Computed values

Task: estimate the PBEsol result for TiNiCu2 (P21/m) (+1% biaxial strain in the (001) plane).
Answer: atomic volume 12.3 Å^3/atom

Q: What does MVS give for WMo2Co (R-3m)?
A: The calculated E_gap is 0.00 eV.

Q: What does LDA+U give for Ba3Ti2O7 (Imm2, No. 44) (-2% biaxial strain parallel to (010))?
A: The harmonic average of the effective mass of holes over crystal directions is 1.232 m0.

Q: What does PBEsol give for TiNbPd4 (C2/m, No. 12) (lattice parameters set to TiVPd4 values)?
A: The mean distance to the closest neighbouring atom is 2.692 angstrom and the mean Nb-site bond distance (CN = 12) is 2.721 angstrom.

Task: estimate the PET-MAD-S 1.6 (machine-learned potential) result for MgTl2CdF6 (P4/mmm, No. 123) (at 12 GPa).
Answer: atomic volume 13.6 Å^3/atom

Q: What does PBEsol give for Ba2OsAs2 (I4/mmm, No. 139)?
A: The volumetric mass density is 6.708 g/cm3, the mean distance to the closest neighbouring atom is 2.673 angstrom, the length of lattice vector a is 4.581 angstrom, the unit-cell edge length c is 14.50 angstrom and the mean distance between the As site and its first-shell neighbors is 2.308 angstrom.

Task: estimate the LAK result for Rh4BiP3S4 (P1, No. 1) (P1 ordering, 42% unlike pairs) (remark: doubtful: it includes the strain energy of another functional's geometry).
Answer: formation enthalpy -0.59 eV atom⁻¹

Q: What does CHGNet 0.3.0 (machine-learned potential) give for BaSnV2O8 (P-3m1, No. 164)?
A: The C44 is 10.41 GPa, the polycrystalline Poisson's ratio ν (Hill average) is 0.372, the polycrystalline longitudinal elastic wave velocity vl is 4.114 km s⁻¹, the vt (polycrystal) is 1.855 km s⁻¹ and the elastic-constant Debye temperature TD is 240.8 K.